[DFT-r2SCAN] kyanite (Al2SiO5), (100)-oriented surface, O (out of AlO) termination above Al (out of AlO) and O, from the bulk band edges: E_vac − E_VBM = 8.4 eV
[DFT-HSE06] K2NaMoF6 in Fm-3m, (210)-oriented surface, a half layer of K2F2 termination above NaMoF4, from the bulk band edges: E_vac − E_VBM = 4.0 eV
[r²SCAN+rVV10] BaGaAlTe4 in P4/nbm, (210)-oriented surface, BaTe (out of BaGaAlTe2) termination above Te, GaAlTe (out of BaGaAlTe2) and Te, from the bulk band edges: E_vac − E_VBM = 4.5 eV
[DFT-HSE06] DyP5 in P21/m, (10-2) surface, ending in half a plane of P over DyP2, from the bulk band edges (remark: 4f levels left out): E_vac − E_VBM = 6.0 eV